Simulation summary

compound & symmetry & case & theory & remark & result & expt. \\
\hline
As$_{2}$Te$_{3}$ (arsenic tritelluride) & R$\bar{3}$c & - & r2SCAN & - & density 5.805 g/cm³; mean distance to the nearest neighbour 2.838 Å; lattice constant a 7.230 Å; lattice constant c 20.20 Å; mean distance from the As site to its 6 nearest neighbours 2.908 Å & As2Te3 (monoclinic, C2/m): density 6 g/cm³ (single crystal, 293 K) \\
VWCN & P3m1 & -1.6% uniaxial strain along [1-100] & r2SCAN & - & mean transverse strain 0.409 % & - \\
Hg$_{3}$Cd$_{3}$SSe$_{5}$ & P3m1 & - & PET-OMat-S+D3(BJ) (machine-learned potential) & - & lowest optical phonon at the zone centre (negative if imaginary) 16.29 cm⁻¹ & - \\
HfCa$_{2}$O$_{4}$ & I4/mmm & - & PBEsol & - & volume 14.0 Å³ per atom & - \\
PbCaBa & Pnma & biaxially strained by -1.5% in the (100) plane & HSE06 & - & theoretical smallest direct gap 0.702 eV & - \\
V5Ta & P-62m & - & HSE06 & - & theoretical band gap 0.00 eV & - \\
PtPdB & P2/m & biaxially strained by +0.75% in the (001) plane & r2SCAN+SOC & - & density of states within about 0.2 eV of the Fermi level 0.264 states/eV per atom & - \\
Cd$_{3}$MgS$_{4}$ & P$\bar{4}$m2 & - & HSE12 & - & theoretical band gap 2.89 eV & - \\
Ga$_{2}$PdCo$_{2}$IrMn$_{2}$ & Fmm2 & - & PBEsol & - & volume 12.7 Å³ per atom & - \\
IrTaTi$_{2}$ & P4/mmm & - & BEEF-vdW & - & formation energy -0.49 eV per atom & - \\
HfSrTeO$_{6}$ & P312 & - & N12 & - & bulk modulus 95 GPa & - \\
CaF2 & Fm-3m & +0.5% uniaxial strain along [111] & r2SCAN & - & hole mass (harmonic mean over directions) 2.003 m_e; energy relative to the unstrained cell 0.098 meV/atom; uniaxial stress, positive in tension 0.463 GPa & - \\
Pt$_{4}$Ti$_{2}$HfSb$_{4}$ & Ama2 & - & r2SCAN & - & formation energy -0.92 eV per atom & - \\
Mo$_{2}$Y$_{2}$C$_{3}$ & C2/m & - & PET-MAD-S 1.6 (machine-learned potential) & without LO-TO splitting & highest zone-center phonon 553 cm⁻¹ & - \\
Rb$_{2}$MnF$_{4}$ (rubidium tetrafluoromanganate(II)) & Fmmm & - & PBEsol+U & - & magnetic moment 0.00 μB per atom & - \\
Pb3S2Te & C2/m & C2/m order & PBEsol & doubtful: the gap is so narrow that the bands may be inverted & hole mass (harmonic mean over directions) 0.110 m_e & - \\
AuSbSe & C2/m & - & PET-OMAD-S (machine-learned potential) & - & volume 24.7 Å³ per atom & - \\
InMoIr2 & P4/mmm & on the lattice of MgMoIr2 & HSE06 & - & theoretical band gap 0.00 eV & - \\
Zr2NbCo2 & Immm & - & PET-OMat-S (machine-learned potential) & - & bulk modulus 151 GPa & - \\
GeBr$_{3}$ & R$\bar{3}$ & - & LDA & doubtful & electron effective mass 1.23 electron masses & - \\
In$_{2}$CuAgS$_{4}$ & I$\bar{4}$2m & strained +3.38% in shear between [001] and [110] & r2SCAN & - & onset of strong absorption (10 per μm) 1.956 eV; reflectance at 589 nm 24.36 %; refractive index at 589 nm 2.803; extinction coefficient at 589 nm 0.601; refractive index at 193 nm 2.304; extinction coefficient at 193 nm 1.696 & - \\
Na$_{2}$HCl & P4/mmm & - & MS0 & - & formation energy -1.08 eV per atom & - \\
GaAg$_{2}$Ca$_{3}$ & P4/mmm & biaxially strained by -2% in the (100) plane & PET-MAD-S 1.6 (machine-learned potential) & - & volume 24.2 Å³ per atom & - \\
Hf3Pd2Sn3 & P-62m & - & HSE06 & - & density of states within about 0.2 eV of the Fermi level 0.381 states/eV per atom & - \\